DFT results

Q: What does r²SCAN give for an O atom (bonded to 1 Ga and 3 Zn; 3.62 Å from the defect) at interstitial H (charge -1; as a hydroxyl; nearest metals Zn at 2.5 Å, Zn at 2.5 Å, Zn at 2.5 Å, Zn at 2.6 Å and Zn at 3.1 Å) in amorphous In-Ga-Zn oxide (In:Ga:Zn = 1:1:4) (remark: such values missed their lab check; a learned potential made the glass; metals trap two of the electrons, and in HSE06 such forms are almost never as stable as charge +1)?
A: The ¹⁷O quadrupole coupling C_Q (eQV_zz/h) is 1.95 MHz and the asymmetry parameter of the nuclear quadrupole interaction is 0.56.

Task: estimate the r²SCAN result for the Mo_Cu-O_i pair in copper (Fm-3m) (108-site supercell).
Answer: distance between the molybdenum and oxygen atoms in the most energetically favorable arrangement found 1.91 Å

Task: estimate the LAK on r2SCAN geometries result for an In atom (bonded to 5 O at 2.13 to 2.18 Å) in amorphous oxide with a metal composition of In:Ga:Zn = 2:3:1 (defect-free, quenched sample 1) (remark: such values missed their lab check, which had only other elements; a learned potential made the glass).
Answer: C_Q(¹¹⁵In) -149 MHz

Task: estimate the harmonic transition-state theory on r2SCAN+rVV10//rev-vdW-DF2 result for the fragmentation of adsorbed AlH2(CH3) into AlH2 and CH3 adspecies on Al-terminated Al3Ta(110) (remark: the same calculation in rev-vdW-DF2 missed its lab check on barriers).
Answer: log10 of the forward rate constant in s⁻¹ at 200 °C 2.9, log10 of the forward rate constant in s⁻¹ at 300 °C 4.7, log10 of the forward rate constant in s⁻¹ at 400 °C 5.9, log₁₀(k_−1/s⁻¹), reverse step, per site with θ = 1 for each reacting adsorbate, T = 300 °C 11.7 and log10 of the reactive sticking coefficient at 300 °C 0.0

Task: estimate the HSE06 on r2SCAN geometries result for an O atom (bonded to 1 In, 1 Ga and 1 Zn; 3.19 Å from the defect) at an O vacancy holding one H (charge +1; as H on metal; the missing O was bonded to 1 In, 2 Ga and 1 Zn; nearest metals Ga at 1.8 Å, Ga at 2.1 Å, In at 2.2 Å, Zn at 2.4 Å and Zn at 3.6 Å) in amorphous oxide with a metal composition of In:Ga:Zn = 1:2:1 (remark: such values missed their lab check; a learned potential made the glass).
Answer: ¹⁷O quadrupole coupling C_Q (eQV_zz/h) 4.60 MHz

Q: What does ωB97X-D3(BJ) give for gaseous RhCl2 (name: rhodium dichloride)?
A: The harmonic frequency ω_1 (of 4 modes, lowest first) is 69 cm^-1, the harmonic frequency ω_2 (of 4 modes, lowest first) is 70 cm^-1, the harmonic frequency ω_3 (of 4 modes, lowest first) is 352 cm^-1 and the harmonic frequency ω_4 (of 4 modes, lowest first) is 436 cm^-1.

Q: What does r2SCAN+rVV10 give for the reaction HfCp2Cl2 → Hf(C5H5)2Cl* + Cl* (HfCp2Cl2 = dichlorobis(cyclopentadienyl)hafnium) at a full inhibitor layer of bis(dimethylamino)dimethylsilane (bound by SiMe2(NMe2)2 → SiC4H12N* + C2H6N*; 1.3 per nm²) on bare W(110) surface (1.48 nm² cell) (remark: its electronic state is in doubt; the inhibitors move aside, over an unknown barrier)?
A: The Hf–Cl distance between the reacting atoms in the transition state is 3.35 Å and the Cl–W distance between the reacting atoms in the transition state is 3.01 Å.

Q: What does HSE06-D3(BJ)//r2SCAN+rVV10 give for the reaction [C2H3O2]* + Hf(NEtMe)4 → NEtMe* + [C2H3O2]Hf(NEtMe)3 (Hf(NEtMe)4 = tetrakis(ethylmethylamido)hafnium) at a full inhibitor layer of acetic acid (bound by AcOH + OH* → C2H3O2* + H2O; 3.4 per nm²), less one molecule per cell, on amorphous SiO2 with 4.1 OH/nm² (1.45 nm² cell) (remark: not checked against measurements; from a constrained structure, not a true saddle; one patch of a glass that a learned potential made; the slab has a lower form)?
A: The transition-state energy relative to the separated reactants is -0.19 eV and the activation barrier from the adsorbed state is 0.70 eV.